monoclinic Cu$_{4}$AgNi [No. 8], (010) facet, 7.4 Å slab by RPBE → specific surface energy 1.4 J/m^2
InHf$_{2}$C MAX phase, (10-10) facet, 8.6 Å slab by MACE-MPA-0 (machine-learned potential) → specific surface energy 2.1 J/m^2
D022 ZrAl3 [I4/mmm], (100) surface, 5.9 Å film by PBEsol (remark: doubtful: it includes the strain energy of another functional's geometry) → specific surface energy 1.9 J/m^2
CuBiOTe [P4/nmm], (100) surface, 6.0 Å film by r2SCAN+rVV10 (remark: doubtful: it includes the strain energy of another functional's geometry) → specific surface energy 0.6 J/m^2
ZrTi4N5 [C2/m], (100) surface, 13.1 Å film by r2SCAN (remark: doubtful: it includes the strain energy of another functional's geometry) → specific surface energy 2.7 J/m^2
Pb5S4Se [I4/mmm], (110) surface, 5.9 Å film by PET-MAD-S 1.6 (machine-learned potential) → specific surface energy 0.1 J/m^2
MgNi2O3 [P-3m1], (10-10) surface, 10.3 Å film by SevenNet-0 (machine-learned potential) → specific surface energy 2.3 J/m^2
rhombohedral AsP [No. 160], (11-20) facet, 9.1 Å slab by SevenNet-l3i5 (machine-learned potential) → specific surface energy 0.5 J/m^2
monoclinic InScO$_{3}$ [No. 12], (100) facet, 5.8 Å slab by PBEsol (remark: doubtful: it includes the strain energy of another functional's geometry) → specific surface energy 1.0 J/m^2
orthorhombic NbZrHfN$_{3}$ [No. 44], (010) facet, 8.9 Å slab by PBEsol → specific surface energy 1.7 J/m^2
monoclinic AlCr$_{2}$As [No. 4], (100) facet, 4.7 Å slab by PBE (remark: doubtful: it includes the strain energy of another functional's geometry) → specific surface energy 1.3 J/m^2
monoclinic SiO$_{2}$ [No. 9], (010) facet, 4.3 Å slab by Vashishta (force field) → specific surface energy 0.3 J/m^2 [experiment: SiO2 (amorphous): mean surface energy 0.26 J/m² (siloxane (Si-O-Si) surface)]
rhombohedral VScC$_{2}$ [No. 166], (11-20) facet, 4.6 Å slab by PET-MAD-S 1.6 (machine-learned potential) → specific surface energy 3.0 J/m^2
Ru2Co3Si5 [P4/mmm], (110) surface, 4.1 Å film by PBE (remark: doubtful: it includes the strain energy of another functional's geometry) → specific surface energy 1.4 J/m^2
trigonal Cd$_{2}$PCl [No. 156], (11-20) facet, 6.4 Å slab by SCAN (remark: doubtful: it includes the strain energy of another functional's geometry) → specific surface energy 0.3 J/m^2
SrAl2Si2 [P-3m1], (11-20) surface, 6.3 Å film by MACE-MPA-0 (machine-learned potential) → specific surface energy 0.9 J/m^2
AgAl [R-3m], (10-11) surface, 7.7 Å film by LDA (remark: doubtful: it includes the strain energy of another functional's geometry) → specific surface energy 1.1 J/m^2
monoclinic PbCdO$_{2}$ [No. 11], (010) facet, 8.0 Å slab by SCAN (remark: doubtful: it includes the strain energy of another functional's geometry) → specific surface energy 0.5 J/m^2
rhombohedral BaCO$_{3}$ [No. 160], (11-20) facet, 5.4 Å slab by LDA (remark: doubtful: it includes the strain energy of another functional's geometry) → specific surface energy 0.6 J/m^2
cubic KF [No. 225], (001) facet, 21.3 Å slab by r2SCAN (remark: doubtful: it includes the strain energy of another functional's geometry) → specific surface energy 0.2 J/m^2
C54 TiSi$_{2}$, (010) facet, 4.1 Å slab by PET-OMAD-S (machine-learned potential) → specific surface energy 2.3 J/m^2
rhombohedral ordered Cd$_{0.5}$Hg$_{0.5}$Te [No. 160], (11-20) facet, 4.7 Å slab by PET-MAD-S 1.6+D3(BJ) (machine-learned potential) → specific surface energy 0.3 J/m^2
HfTa2Ge6 [C222], (001) surface, 6.8 Å film by PBEsol → specific surface energy 2.1 J/m^2
trigonal AlBN$_{2}$ [No. 156], (11-20) facet, 8.6 Å slab by PBEsol+D3(BJ) (remark: doubtful: it includes the strain energy of another functional's geometry) → specific surface energy 1.5 J/m^2